Calculated properties

Rh4CoAl5 (P4/mmm) was studied in SevenNet-0 (machine-learned potential), where its G_Hill equals 47.05 GPa, its Young's modulus (Voigt–Reuss–Hill average) equals 130.3 GPa, its C11 equals 234.4 GPa, its C12 equals 165.8 GPa, its C13 equals 166.9 GPa and its C33 equals 222.4 GPa.
La2NiVO6 (R-3) (at 4.5 GPa) was studied in r2SCAN+rVV10 (remark: doubtful: the run may have ended in a false, metastable or unconverged electronic or spin state), where its calculated Eg equals 0.00 eV.
Fe2Ir2Co2GaSi (P-4m2) was studied in PBEsol, where its volume equals 12.2 Å3/atom.
Rb2AgTlF6 (C2/m) (+1% uniaxial strain along [100]) was studied in GLLB-SC, where its calculated smallest valence-to-conduction band gap at the same k-point equals 3.180 eV.
Within r2SCAN+D3(BJ), PtNO2F6 (Cmmm) (-1.6% uniaxial strain along [010]) is found to have a longest F bond length in the first coordination shell of 1.911 Å and a ⟨ε⊥⟩ of 0.613 %.
Within WC, NiAu (R-3m) is found to have a density of states within about 0.2 eV of the Fermi energy of 1.322 states/eV per atom, an average Fermi velocity of 2.861 10⁵ m/s, a degree of spin polarisation around EF of -67.28 % and a maximum site-projected spin moment of 0.458 μB.
LaOs2Cd2C (P4/mmm) was studied in HSE06 (remark: without LO-TO splitting), where its highest Γ-point phonon frequency equals 405 1/cm.
ZnSiO3 (Ibam) (+1% uniaxial strain along [001]) was studied in HSE06, where its calculated smallest valence-to-conduction band gap at the same k-point equals 5.548 eV.
Within PBEsol, N-niobia (C2/m) (-1.5% biaxial strain in the (100) plane) (remark: without LO-TO splitting) is found to have a highest Γ-point phonon frequency of 1008 1/cm. Experiment gives unstrained Nb2O5 (H, P2/m) a highest zone-centre phonon of 995 cm⁻¹ (298 K).
BeHg4S5 (P3m1) was studied in HSE06, where its calculated Eg equals 0.67 eV.
Within mBEEF, AuCoO2 (R-3m) is found to have a volume of 10.9 Å3/atom.
Within PBEsol, Fe14CoCd (Cmmm) (-1.2% biaxial strain in the (001) plane) is found to have a total magnetic moment per atom of 2.08 μB per atom.
Fe3Ge2 (R-3m) (spins 120° order) was studied in HSE06, where its total magnetic moment per atom equals 0.00 μB per atom. As measured, Fe1.5Ge (alloy, Ni2In type, P63/mmc) has a saturation moment per atom of 0.84 μB.
Within rVV10, AuAlSnSe4 (I-4) is found to have a formation energy from the elements of -0.41 eV/atom.
Within EAM (force field), hcp Mg (P63/mmc) (+3% biaxial strain in the (0001) plane, other dimensions held) (remark: without LO-TO splitting) is found to have a highest Γ-point phonon frequency of 301 1/cm. As measured, unstrained Mg (hcp, P63/mmc) has a highest zone-centre phonon of 241 cm⁻¹ (290 K, Γ3+ mode, from force-constant fit to measured phonon data).
Within PET-OMAD-S (machine-learned potential), ordered Ga2.5Al0.5NAs2 (Cm) (-1.5% uniaxial strain along [001]) is found to have a strain-induced change in total energy of 1.889 meV per atom and a uniaxial normal stress (compression negative) of -2.269 GPa.